formula	space group	system	theory	remark	result
ZnO	-	Cu atom occupying a Zn lattice site complexed with a Li atom occupying a Zn lattice site (Cu$_{\mathrm{Zn}}$–Li$_{\mathrm{Zn}}$), charge 0, spin 1, about Cs symmetry, nucleus: O with 1 Cu at 1.85 Å, 2 Zn at 1.97 Å and 1 Li at 2.17 Å, 1.85 Å from the atom with the most spin	r2SCAN on HSE06 geometries	-	quadrupole coupling eQVzz/h of ¹⁷O -3.47 MHz; net spin on the atom (in its Voronoi cell) 0.273 electrons
bare (110)-oriented In$_{0.5}$Ga$_{0.5}$As substrate	-	etch step *In + *AsH2 + HF(g) → *In-F + AsH3(g) (HF turning AsH2 into AsH3, with its F going to In; once the site has reacted with 2 HF), A$_{cell}$ = 1.46 nm²	r2SCAN+rVV10	the alloy is an ordered stand-in	change in the cell's outward dipole (after the step, with any gaseous product gone, from the surface before the step) -0.22 e Å
InGaZnO$_{4}$	P2/m	Ga-on-Zn antisite defect complexed with the Zn vacancy (Ga$_{\mathrm{Zn}}$–V$_{\mathrm{Zn}}$), cation-ordered cell, M = 1 μB at charge 0, M = 0 μB at charge -1	DD-r2SCAN + one-dimensional multiphonon theory with HSE06 coupling	one charge is never the lowest (negative U); such values missed their lab check badly, and real capture can be far faster	direct multiphonon capture cross-section at 300 K (electron capture at charge 0) 3.5e-19 cm²
clean, distorted cubic TaN(100) surface	-	N atom (bonded to 2 C and Zr, and to Ta of the surface; N-C 1.47 Å, N-Zr 2.19 Å, N-surface Ta 2.31 Å) of intact adsorbed ZrCp(NMe2)3, at a coverage of 0.65/nm²	RPBE ΔSCF on r2SCAN+rVV10 geometries	its lab check passed, but had no case like this; the thin slab distorts; the surface is metastable, as it has a lower form; the slab is probably too thin, so it may be 0.4 eV off	core-level N 1s binding energy (from the Fermi level, calibrated to one measured line) 399.59 eV; core-level N 1s binding-energy shift (relative to the substrate's own line) 1.14 eV
Al$_{7}$BN$_{8}$	Cm	Cr atom occupying an Al lattice site (Cr$_{\mathrm{Al}}$), ordered-alloy cell, site 4b, N coordination number 4, mean interatomic distance to these N atoms 1.90 Å	DFT (r2SCAN)	-	distance from the Cr atom to its nearest neighbour, N (charge 0) 1.93 Å; displacement of the Cr atom from the lattice site (charge 0) 0.12 Å; distance from the Cr atom to its nearest neighbour, N (charge -1) 2.03 Å; displacement of the Cr atom from the lattice site (charge -1) 0.22 Å
GaN	-	B atom occupying a Ga lattice site complexed with a Mn atom occupying a Ga lattice site (B$_{\mathrm{Ga}}$–Mn$_{\mathrm{Ga}}$), charge 0, spin 2, about C1 symmetry, nucleus: Ga with 4 N at 1.95 to 1.96 Å, 3.18 Å from the atom with the most spin	hybrid DFT (HSE06)	the isotropic part lacks core polarization	isotropic ⁶⁹Ga hyperfine coupling a 12.9 MHz; axial ⁶⁹Ga hyperfine coupling b (A∥ = a + 2b) 0.72 MHz
zinc-blende BN	-	Cr atom occupying a B lattice site (Cr$_{\mathrm{B}}$), charge -1, spin 2, about Cs symmetry, nucleus: B with 4 N at 1.50 to 1.59 Å, 2.59 Å from the atom with the most spin	PBEsol on HSE06 geometries	-	isotropic ¹¹B hyperfine coupling a 2.37 MHz; axial ¹¹B hyperfine coupling b (A∥ = a + 2b) 1.16 MHz; net spin on the atom (in its Voronoi cell) 0.019 electrons
amorphous phase of In-Ga-Zn-O with 1:1:2 cation stoichiometry	-	Zn atom (bonded to 4 O; 2.41 Å from the defect) at an O vacancy with one H 2.4 Å away (charge -1; as H on metal; the missing O was bonded to 1 In, 1 Ga and 2 Zn; the metals nearest to the vacant site are Zn at 1.5 Å, Zn at 1.6 Å, In at 2.0 Å, Ga at 3.0 Å and Ga at 3.6 Å)	DFT (r2SCAN)	not checked against measurements; a learned potential made the glass; it may ionize in a larger cell; metals trap two of the electrons, and in HSE06 such forms are almost never as stable as charge +1; includes a lasting rearrangement of the glass; without the cell's charged background, about 0.2 eV higher per unit of positive charge; with the core hole its sign may differ	initial-state Zn 1s binding-energy shift (relative to its element's mean in the defect-free film) 0.21 eV; initial-state Zn 1s binding-energy shift (relative to the same atom without the defect) -0.11 eV